DFT results

crystal & symmetry & method & result \\
\hline
half-Heusler PtTiGe & - & PBEsol+DMFT & max. long-lived d moment (PM state) 0.071 Bohr magnetons; instantaneous d-shell moment (maximum over sites) 1.573 Bohr magnetons \\
Li7Ni & Fm-3m, no. 225 & MS-B86bl & formation energy 0.1 eV per atom \\